An ordered monolayer of the thiol C11H24OS (R-SH → RS* + ½ H2, R = 11-hydroxyundecyl) on pristine (110) face of RuAl (grafting density 3.99 molecules/nm², 1 per simulation cell) was studied in rev-vdW-DF2 (remark: this kind of calculation missed its lab check; r2SCAN+rVV10's magnetism here may be an artefact), where its SAM thickness (uncoated surface's top atom to molecules' top atom, H atoms excluded) equals 12.5 angstrom. Cu segregated to the coincidence interface between Rh(111) and TiN(001) (Γ = 1/1.00 atoms/nm², 16:11 interface supercell, twisted by 4.3°, TiN lattice strained 2.4% and -0.8%) was studied in r2SCAN meta-GGA (remark: this method missed its lab check; an idealized interface, with no sites tried inside the TiN; the host has moments that may be an artifact; may not be fully relaxed), where its change in ideal work of separation per segregant atom, Rice-Wang thermodynamic model, segregant on the Rh fracture surface (negative if embrittling) equals -0.12 eV and its change in work of separation per unit area (solute on the Rh fracture surface) equals -0.02 J m⁻². Within ωB97M-V/SMD//B3LYP-D4, the aqueous In(OH)2(H2O)-OIn(OH)2(H2O) + H2SO4 reaction (In–O cleavage, In2O3 cluster model) (reactants plus 3 explicit H2O, preformed etchant complex conc. 1 M, incoming group attaches to the metal first) (remark: this method missed its lab check; includes the metal's uptake of water; the metal may hold too few waters; forms with a further bridge, which can be much lower, were left out) is found to have a ΔGRC relative to isolated reactants (T = 25 °C) of -139.0 kJ mol⁻¹, a G_rel of the 1st TS (forming In–O bond, 25 °C, zero at separated reactants) of -125.1 kJ mol⁻¹, a Gibbs free energy of the intermediate (bond intact, new non-water ligand on the metal) relative to the separated reactants at 25 °C of -160.1 kJ mol⁻¹, a G_rel(TS2) at 25 °C (In–O bond rupture, isolated reactants = 0) of -107.1 kJ mol⁻¹ and a free energy of the product complex with respect to the isolated reactants at 25 °C of -124.0 kJ mol⁻¹. An O atom (bonded to 2 In and 2 Zn; 2.80 Å from the defect) at an O vacancy (charge +2; the missing O was bonded to 2 In, 1 Ga and 1 Zn; nearest metals Ga at 2.1 Å, Zn at 2.4 Å, In at 2.4 Å, In at 2.7 Å and Ga at 3.0 Å) in amorphous mixed oxide of indium, gallium and zinc in the atomic proportions 2:1:2 was studied in r2SCAN meta-GGA (remark: such values missed their lab check; a learned potential made the glass; includes a lasting rearrangement of the glass), where its C_Q(¹⁷O) equals -2.21 MHz and its ηQ equals 0.55. the aqueous Al(OH)2(H2O)-AsH2 + HBr reaction (Al–As cleavage, AlAs cluster model) (3 more waters included explicitly, 1 mol dm⁻³ etchant with its components already associated, proceeds directly with no adduct) was studied in ωB97M-V/C-PCM//B3LYP-D4 (remark: this method missed its lab check; the metal has fewer neighbors than in many solids, so may react far more easily than its film; the metal may hold too few waters; ωB97M-V's barriers on metals are below measured ones), where its free energy of activation ΔG_act (25 °C, max. rise from reactants or any prior minimum) equals 62.0 kJ mol⁻¹ and its log10 of the per-bond transition state theory rate in s⁻¹ at 25 °C with 1 M preformed etchant complex equals 1.9. a Si vacancy near the interface of pseudomorphic Si on Si0.75Ge0.25(001) (2.1 Å into the Si0.75Ge0.25 from interface 1, at a site bonded to 4 Si) was studied in HSE06 hybrid DFT (remark: one site in one model; a nearby site is lower; a lower state of another sort isn't counted; this method missed its lab check), where its vertical trap level above EV of Si0.75Ge0.25, charge state +1 → 0 equals 0.14 eV, its ionic relaxation energy in charge state 0 after a vertical transition from charge state +1 equals 0.11 eV, its vertical trap level above EV of Si0.75Ge0.25, charge state 0 → +1 equals -0.27 eV, its ionic relaxation energy in charge state +1 after a vertical transition from charge state 0 equals 0.30 eV and its ΔQ between the relaxed geometries of charge states +1 and 0 equals 5.4 amu^½ Å. SiH(NMe2)3 adsorbed on bare β-Si3N4(0001) (coverage 0.67 per nm², intact) was studied in r2SCAN+rVV10 (remark: the surface is metastable, as it has a lower form; at best metastable, as a reacted form is lower in r2SCAN+rVV10), where its length of the shortest adsorbate-to-surface Si-N bond equals 2.22 angstrom, its length of the shortest adsorbate-to-surface N-Si bond equals 1.88 angstrom, its largest adsorption-induced change in Si-N bond length equals 0.192 angstrom, its largest adsorption-induced change in C-N bond length equals 0.060 angstrom and its largest adsorption-induced change in Si-H bond length equals -0.020 angstrom. single Cs atom on suspended single-layer 1T-TiS2 with one V_S in the top face was studied in RPBE on r2SCAN+rVV10 geometries (remark: not checked against measurements), where its activation energy for passing through the sheet from above, starting from the landing site equals 5.98 eV and its energy barrier for penetration through the sheet from below, measured from the landing site equals 5.98 eV. A surface Si atom (bonded to 3 Si, and to O of the adsorbate; 1.6 Å below the adsorbate-free surface's top heavy atom) beside reacted Ti(OMe)4 (turned into C4H13O5Ti (with OH from the slab, on Si)) on OH/H-terminated Si(100)-(2×1) (one of each per dimer, all OH on the same side of the dimer row) (coverage = 0.85/nm2) was studied in HSE06 ΔSCF on r2SCAN+rVV10 geometries (remark: its lab check passed, but had no case like this; the surface is metastable, as it has a lower form; other products may be lower), where its Si 2p3/2 binding energy (referenced to the vacuum level of the adsorbate-free surface, calibrated to one measured line) equals 104.79 eV and its Si 2p3/2 relative binding energy (substrate line set to zero) equals 1.11 eV. Randomly distributed O interstitials in CoSi [P2_13] (6.2 defects per 100 lattice sites, initialized ferromagnetically) was studied in GGA-PBEsol, where its mass per unit volume equals 6.57 g cm⁻³ and its ΔV/V0 vs. the defect-free crystal with equal site count (uncertainty ≥ 0.5 percentage points) equals 6.7 %. A Fe substitutional on B (Fe_B) in BN [F-43m] (charge -1, spin 2, about D2d symmetry, nucleus: N with 3 B at 1.50 to 1.51 Å and 1 Fe at 1.84 Å, 1.84 Å from the atom with the most spin, mean of 4 alike) was studied in HSE06 hybrid DFT, where its isotropic hyperfine parameter A_iso of ¹⁴N equals 0.35 MHz, its nitrogen-14 anisotropic hyperfine parameter (A∥ − a)/2 equals 1.09 MHz, its ¹⁴N nuclear quadrupole coupling constant equals -2.47 MHz, its quadrupolar asymmetry parameter ηQ equals 0.07, its spin-up minus spin-down electron count in the atom's Voronoi cell equals 0.083 electrons and its spin-up minus spin-down s occupation in the atom's PAW sphere equals 0.001 electrons. Mn hopping between interstitial positions in TaN [P-62m] was studied in r2SCAN meta-GGA, where its QTAIM (Bader) net atomic charge of Mn at the saddle point equals 0.05 e, its magnetic moment of Mn at the transition state equals 0.67 Bohr magnetons, its relaxation volume ΔV_rel at the transition state equals 13.9 Å^3, its shortest Mn-N interatomic distance at the saddle point equals 1.82 angstrom and its shortest Mn-Ta interatomic distance at the saddle point equals 2.01 angstrom. Interstitial H (charge -1) in reduced-density amorphous InGaZnO4 (ρ = 5.53 g cm⁻³) was studied in r2SCAN meta-GGA (remark: not checked against measurements; a learned potential made the glass; with the core hole its sign may differ; some sites include a lasting rearrangement of the glass; most sites probably have a lower form), where its O 1s initial-state core-level shift, 1σ across 32 sites, per-site mean over O within 4 Å of the defect, relative to the same atoms without the defect equals 0.08 eV. Within r2SCAN ΔSCF, a Ga atom (with a share of the trapped electrons; neighbours O at 1.89, 1.92 and 1.95 Å; nearest metal Ga at 2.46 Å; 4.03 Å from the defect) at interstitial H (charge -1; as a hydroxyl; nearest metals In at 2.7 Å, In at 2.9 Å, Ga at 3.1 Å, Ga at 3.2 Å and In at 3.2 Å) in amorphous In-Ga-Zn oxide (In:Ga:Zn = 1:2:1) (remark: not checked against measurements; a learned potential made the glass; metals trap two of the electrons, and in HSE06 such forms are almost never as stable as charge +1; includes a lasting rearrangement of the glass; without the cell's charged background, about 0.2 eV higher per unit of positive charge) is found to have a core-electron binding energy shift ΔCEBE of Ga 2p from the Ga mean in the defect-free film of -0.21 eV. atomic S on the TiN(100) surface (S at 1.4 at./nm², strongest binding site) was studied in RPBE on rescaled rev-vdW-DF2 geometries (remark: the same calculation in rev-vdW-DF2 missed its lab check on pure metals), where its reaction energy for H2S(g) → S(ads) + H2(g) (negative if exothermic) equals -0.38 eV. Within r2SCAN+rVV10, the reaction Cr(CO)6 → Cr(CO)5* + CO (neutral ligand's displacement) on OH-terminated α-cristobalite SiO2(101), 4.9 single SiOH/nm² (surface cell area 1.63 nm²) (remark: not checked against measurements) is found to have an adsorption energy before reaction, E(adsorbed) − E(separated) of -0.54 eV, a reaction energy ΔE, separated reactants → separated products of 0.71 eV, a reaction energy ΔE, separated reactants → separated products, at the most favorable site found of 0.65 eV, a reaction energy from separated reactants to adsorbed products, before desorption of 0.54 eV and an energy required to desorb the gaseous product of 0.16 eV. Within PBEsol ΔSCF on r2SCAN geometries, the Ge-Cd pair (Ge_Ga–Cd_Ga) in wurtzite GaN [P6_3mc] (charge 0, atom: N with 1 Ge at 1.83 Å, 2 Ga at 1.93 to 1.94 Å and 1 Cd at 2.22 Å, 1.8 Å from the defect) (remark: such values missed their lab check) is found to have a ΔEB(N 1s) relative to the perfect crystal of 0.00 eV. Within r2SCAN ΔSCF on r2SCAN+rVV10 geometries, a C atom (in C3H9Si; bonded to 3 H and Si; one of 2 alike) of the adsorbed product of the step SiMe3(NMe2) → SiMe3* + NMe2* on clean h-La2O3(0001) surface (coverage = 0.83/nm2) (remark: not checked against measurements; the product may have lower forms) is found to have a C 1s core-electron binding-energy shift excluding final-state relaxation, relative to C coordinated by 3 H and Si in gas-phase SiMe₃(NMe₂) of 0.28 eV. the neutral hydrolysis of the B–O bond of the borosilicate glass model cluster B(OH)2–OSi(OH)3 in water (neat H₂O, associative path, 6 added explicit H₂O) was studied in PBE0-D3(BJ)/SMD//B3LYP-D4 (remark: this method missed its lab check; in ωB97M-V/SMD it lies below a neighboring minimum, so is no barrier from that side), where its Gibbs free energy change from the isolated reactants to the second transition state (hydrogen transfer) at 25 °C equals 16.6 kJ mol⁻¹ and its free energy of the B–O bond-breaking transition state TS4 relative to the isolated reactants at 25 °C equals 36.5 kJ mol⁻¹. Within r2SCAN+rVV10//rev-vdW-DF2, SiH(CH3)3* → SiH(CH3)2* + CH3* on iridium(111) with a preadsorbed acac layer of 3.1 acac per nm² (1.61 nm² cell, acac: acetylacetonate) (remark: the same calculation in rev-vdW-DF2 missed its lab check on clean surfaces' barriers; the layer has a lower arrangement that the search missed; the layer rearranges into a lower form than its reference; the search may have missed a lower arrangement of the layer; the barrier may be too low, as DFT didn't follow the whole path) is found to have an Ea from the adsorbed reactant of 2.62 eV and a transition-state energy referenced to the vapor-phase reactant of 2.22 eV. Within TASK, a germanium vacancy close to the interface between SiO2 and Si0.5Ge0.5(001) strained to the Si lattice constant (in the Si0.5Ge0.5, 9.1 Å away from interface 2, site bonded to 2 germanium and 2 silicon atoms) (remark: one site in one model; not converged with the cell's size; the same calculation in HSE06 missed its lab check) is found to have a disproportionation energy U_eff for 2 D^q → D^(q+1) + D^(q−1), q = 0 of 0.57 eV. Within ωB97M-V/SMD//B3LYP-D4, the oxidation of the silicon model compound SiH(SiH3)2–H at the Si–H bond with HO2⁻ in water (4 more waters included explicitly, 1 mol dm⁻³ etchant, oxidation proceeds stepwise) (remark: this method missed its lab check) is found to have a gas-phase electronic energy term in the Gibbs free energy barrier ΔG‡ at 25 °C of -32.7 kJ mol⁻¹, a continuum solvation contribution to the Gibbs energy of activation at 25 °C of 67.7 kJ mol⁻¹, a zero-point component ΔE_ZPE of the Gibbs activation energy at 25 °C of 0.6 kJ mol⁻¹, a thermal enthalpy term in the activation free energy at 25 °C of 2.8 kJ mol⁻¹ and an entropic barrier −TΔS‡ at 25 °C of 44.9 kJ mol⁻¹. aqueous [Ta(C2H2O3)(OH)4]⁻ (distorted octahedral, singlet, ligand bound by 1 alcohol O and 1 carboxyl O; ligand, in any protonation state: glycolate) was studied in B3LYP-D4/C-PCM with no outer waters, where its O–H bond length for the most positively charged H equals 0.967 angstrom, its zero point energy EZP equals 251.6 kJ mol⁻¹ and its number of atoms directly bonded to the tantalum atom equals 6. Within rev-vdW-DF2, Zn_2 cluster on 1L-MoTe2 (best structure from the search, no reaction with the substrate) (remark: the same calculation in r2SCAN+rVV10 missed its lab check; a cluster changed between flat and heaped in this method) is found to have a binding energy per atom relative to isolated adatoms (positive = bound) of 0.06 eV, an adatom detachment energy (one atom, final state an isolated adatom) of 0.11 eV, an energy per atom relative to the bulk metal of 0.89 eV and an Eb = (E_slab + n E_atom − E_cluster/slab)/n of 0.21 eV. Within harmonic transition-state theory on r2SCAN+rVV10//rev-vdW-DF2, the reaction H2O* → OH* + H* on Hf/N-terminated HfN(100) (remark: the same calculation in rev-vdW-DF2 missed its lab check on barriers) is found to have a log10 k_fwd (s⁻¹) at 200 °C of 9.5, a log10 k_fwd (s⁻¹) at 300 °C of 9.9, a log10 k_fwd (s⁻¹) at 400 °C of 10.2, a log10 of the reverse rate constant in s⁻¹ at 300 °C, per site at unit coverages of -6.0 and a log10 of the fraction of gas-phase collisions with the surface that lead to reaction at 300 °C of 0.0. Within rev-vdW-DF2 on r2SCAN+rVV10 geometries, the reaction Si-N + H2S → Si-SH + H-N of one molecule with one Si-N bond in Si40O40N18C10H14 model of amorphous SiOCN with 11 at.% hydrogen (mean value for 3 representative bonds) (remark: barely checked against measurements; the glass is a bond-switching model; probably about 0.2 eV too low, to judge by coupled cluster on molecules; at some sites the attacked bond doesn't fully break) is found to have an E(TS) − E(free molecule) − E(empty glass) of 2.09 eV and an activation energy Ea from the lowest-energy pre-reaction state at the bond of 2.54 eV. Within r2SCAN meta-GGA, an O atom (bonded to 2 In and 1 Ga; 3.01 Å from the defect) at interstitial H (charge -1; as a hydroxyl; nearest metals In at 2.6 Å, In at 2.7 Å, In at 2.7 Å, In at 2.8 Å and In at 2.9 Å) in amorphous mixed oxide of indium, gallium and zinc in the atomic proportions 2:3:1 (remark: not checked against measurements; a learned potential made the glass; it may ionize in a larger cell; metals trap two of the electrons, and in HSE06 such forms are almost never as stable as charge +1; includes a lasting rearrangement of the glass; without the cell's charged background, about 0.2 eV higher per unit of positive charge; with the core hole its sign may differ) is found to have an initial-state O 1s binding energy relative to the average for oxygen in the defect-free film of -0.14 eV and an initial-state ΔBE(O 1s) vs. the same atom without the defect of 0.01 eV. Ag on Ga's site in β-Ga2O3 [C2/m] (charge +1, spin 1/2, on the Ga site with 6 O at a mean 2.00 Å, about C1 symmetry) was studied in PBEsol on HSE06 geometries, where its total spin population on the Ag atoms equals 0.30 electrons, its total spin population on the Ga atoms equals 0.01 electrons and its total spin population on the O atoms equals 0.69 electrons. Vacancy-assisted Si migration in RuTi [Pm-3m] (at a Ti lattice site with a paired Ti vacancy, rich limits bounded by the pure elements or by spontaneously forming vacancies, no competing compounds included) was studied in r2SCAN meta-GGA (remark: this method missed its lab check; an upper bound; diffusion in real samples may be far faster), where its diffusion activation energy at the equilibrium vacancy concentration under Ru-rich conditions equals 4.89 eV and its diffusion activation energy at the equilibrium vacancy concentration under Ti-rich conditions equals 6.59 eV. The band of the skeletal bend at C bonded to two C and four Ru (mixed with the antisymmetric Ru-C stretch of C bonded to two C and four Ru; antisymmetric Ru-C stretch of CH bonded to two C and two Ru; one mode per cell) at the reacting site after the step RuCp2 → C10H9Ru* + H* (RuCp2 dissociates at a C-H bond of a ring) on uncovered (0001) face of ruthenium (1.0 nm² supercell) was studied in r2SCAN+rVV10 (remark: such values missed their lab check in r2SCAN+rVV10; the product may have lower forms), where its wave number (harmonic) equals 542 cm-1 and its harmonic wavenumber with deuterium substituted for hydrogen equals 513 cm-1. The Sn-Ba pair (Sn_Hf–Ba_Hf) in monoclinic HfO2 (charge -1, spin 1/2, about C1 symmetry, nucleus: O with 1 Sn at 1.99 Å, 1 O at 2.04 Å, 2 Hf at 2.08 to 2.85 Å and 1 Ba at 2.48 Å, 2.04 Å from the atom with the most spin) was studied in r2SCAN on HSE06 geometries, where its ¹⁷O quadrupolar coupling constant CQ equals 5.59 MHz and its spin-up minus spin-down electron count in the atom's Voronoi cell equals 0.417 electrons. Within GGA-PBEsol, 3-atom niobium cluster on an unsupported MoS2 monolayer with one out of 16 upper-layer S atoms missing (best structure from the search, no reaction with the substrate) (remark: the same calculation in r2SCAN+rVV10 missed its lab check; each separated part has a vacancy of its own; rests on an intact structure that is metastable against reacting with the surface; the flat form isn't level) is found to have a binding energy per atom relative to isolated adatoms (positive = bound) of -0.48 eV and an adatom detachment energy (one atom, final state an isolated adatom) of -1.00 eV.